When Sb on B's site in zinc-blende BP (space group F-43m) (charge +2, no free-carrier scattering, 1e20 defects/cm³) is calculated with HSE06 (partly with r2SCAN force constants) + T-matrix and Boltzmann transport (remark: the same calculation in r2SCAN missed its lab check on dopants that give free carriers; from a small supercell, whose images affect the defect strongly), the κ_lat at 300 K with the defects modeled as pure mass disorder is 148 W/m·K and the LTC at 300 K with the defect modelled solely by changes in interatomic force constants is 303 W/m·K.
We ran HSE06 (partly with r2SCAN force constants) + T-matrix and Boltzmann transport on nitrogen replacing oxygen in bromellite (BeO) (-1 charge state, 1 × 10²⁰ defects per cm³, excluding scattering by free carriers, isotropic average) (remark: the same calculation in r2SCAN missed its lab check on dopants that give free carriers; the change in the bonds probably reaches beyond the atoms calculated) and found that its κ_lat at 300 K with the defects modeled as pure mass disorder is 377 W/m·K.
We ran HSE06 (partly with r2SCAN force constants) + T-matrix and Boltzmann transport on antimony replacing gallium in GaN (charge state +2, free-carrier scattering neglected, directionally averaged) (remark: the same calculation in r2SCAN missed its lab check on dopants that give free carriers; the defect's scattering is probably a little low) and found that its κL at 300 K with 1 × 10¹⁷ defects/cm³ is 238 W/m·K, its κph (T = 300 K, n_def = 1 × 10¹⁸ cm⁻³) is 237 W/m·K, its lattice heat conductivity for 1 × 10¹⁹ defects per cubic centimeter at 300 K is 222 W/m·K, its lattice thermal conductivity at 300 K for a defect concentration of 1 × 10²⁰ cm⁻³ is 153 W/m·K and its κL at 300 K with 1 × 10²¹ defects/cm³ is 66.7 W/m·K.
When N on O's site in beta-Ga2O3 (space group C2/m) (threefold (two tetrahedral Ga neighbors) O site, neutral, 1 unpaired electron, 1e20 defects/cm³, axes b < c < a) is calculated with HSE06 (partly with r2SCAN force constants) + T-matrix and Boltzmann transport (remark: the same calculation in r2SCAN missed its lab check; leaves out scattering by the defect's spin or reorientation), the κL along a at 300 K is 12.1 W/m·K, the lattice contribution to the thermal conductivity along [010] at 300 K is 19.6 W/m·K and the lattice thermal conductivity perpendicular to the ab plane at 300 K is 16.2 W/m·K.
When a substitutional chromium atom in Si (uncharged, 2 unpaired e⁻) is calculated with HSE06 (partly with r2SCAN force constants) + T-matrix and Boltzmann transport (remark: the same calculation in r2SCAN missed its lab check; leaves out scattering by the defect's spin or reorientation; from a small supercell, whose images affect the defect strongly), the κL at 300 K with 1 × 10¹⁷ defects/cm³ is 173 W/m·K, the κph (T = 300 K, n_def = 1 × 10¹⁸ cm⁻³) is 168 W/m·K, the lattice heat conductivity for 1 × 10¹⁹ defects per cubic centimeter at 300 K is 143 W/m·K, the lattice thermal conductivity at 300 K for a defect concentration of 1 × 10²⁰ cm⁻³ is 83.2 W/m·K and the κL at 300 K with 1 × 10²¹ defects/cm³ is 31.3 W/m·K.
When Se on C's site in 4H-SiC (space group P63mc) (4H polytype, hexagonal (h) C site, charge +2, no free-carrier scattering, 1e20 defects/cm³, averaged over directions) is calculated with PBEsol (partly with r2SCAN force constants) + T-matrix and Boltzmann transport (remark: the same calculation in r2SCAN missed its lab check on dopants that give free carriers; the defect's scattering is probably a little low), the lattice thermal conductivity at 300 K with a boundary scattering length of 20 nm is 23.9 W/m·K, the lattice thermal conductivity at 300 K with a boundary scattering length of 100 nm is 49.0 W/m·K and the lattice thermal conductivity at 300 K with a boundary scattering length of 1000 nm is 82.5 W/m·K.
When phosphorus replacing hafnium in monoclinic HfO₂ (charge -1, P relaxed off the site, no free-carrier scattering, 1e20 defects/cm³, axes a < b < c) is calculated with HSE06 (partly with r2SCAN force constants) + T-matrix and Boltzmann transport (remark: the same calculation in r2SCAN missed its lab check on dopants that give free carriers; the defect's scattering is probably a little low; the host's anharmonic force constants fit less well than usual), the κL along a at 300 K is 11.2 W/m·K, the lattice contribution to the thermal conductivity along [010] at 300 K is 11.9 W/m·K and the lattice thermal conductivity perpendicular to the ab plane at 300 K is 9.65 W/m·K.
When As on Sb's site in AlSb (space group F-43m) (neutral, 1e20 defects/cm³) is calculated with PBEsol (partly with r2SCAN force constants) + T-matrix and Boltzmann transport (remark: the same calculation in r2SCAN missed its lab check), the lattice thermal conductivity at 300 K with a boundary scattering length of 20 nm is 4.26 W/m·K, the lattice thermal conductivity at 300 K with a boundary scattering length of 100 nm is 9.21 W/m·K and the lattice thermal conductivity at 300 K with a boundary scattering length of 1000 nm is 18.7 W/m·K.
We ran PBEsol (partly with r2SCAN force constants) + T-matrix and Boltzmann transport on C on O's site in α-Al2O3 (space group R-3c) (charge +4, C relaxed off the site, like an interstitial beside a vacancy, no free-carrier scattering, 1e20 defects/cm³, averaged over directions) (remark: the same calculation in r2SCAN missed its lab check on dopants that give free carriers; the defect's scattering is probably a little low) and found that its lattice thermal conductivity at 300 K with a boundary scattering length of 20 nm is 8.92 W/m·K, its lattice thermal conductivity at 300 K with a boundary scattering length of 100 nm is 13.3 W/m·K and its lattice thermal conductivity at 300 K with a boundary scattering length of 1000 nm is 19.4 W/m·K.
When As on Zn's site in ZnInGaO4 (space group R3m) (ordered model, charge +1, no free-carrier scattering, 1e20 defects/cm³, averaged over directions) is calculated with HSE06 (partly with r2SCAN force constants) + T-matrix and Boltzmann transport (remark: the same calculation in r2SCAN missed its lab check on dopants that give free carriers; the real, disordered material conducts heat much less well), the κ_lat at 300 K with the defects modeled as pure mass disorder is 25.3 W/m·K.
When Co on Mg's site in MgO (space group Fm-3m) (neutral, 3 unpaired electrons, 1e20 defects/cm³) is calculated with r2SCAN + T-matrix and Boltzmann transport (remark: this method missed its lab check; leaves out scattering by the defect's spin or reorientation), the lattice thermal conductivity at 300 K with a boundary scattering length of 20 nm is 18.1 W/m·K, the lattice thermal conductivity at 300 K with a boundary scattering length of 100 nm is 28.3 W/m·K and the lattice thermal conductivity at 300 K with a boundary scattering length of 1000 nm is 37.4 W/m·K.
We ran r2SCAN + T-matrix and Boltzmann transport on germanium replacing gallium in AsGa (net charge +1 per defect, number density 1 x 10^20/cm^3, scattering by free charge carriers excluded) (remark: this method missed its lab check on dopants that give free carriers; the defect's scattering is probably a little low) and found that its LTC at 300 K with the defect modelled solely by changes in interatomic force constants is 40.0 W/m·K.